Computed values

1. gaseous Ni(OH)(hfac)⁺, doublet, cation of: (hexafluoroacetylacetonato)(hydroxo)nickel: ωB97X-D3(BJ) (remark: a ground state's spin is unsure) shortest center-to-ligand Ni-O distance 1.704 Å, maximum Ni–O distance (central atom to ligand) 2.061 Å, O-Ni-O bond angle (min.) 87 degrees, largest oxygen–nickel–oxygen bond angle 160 degrees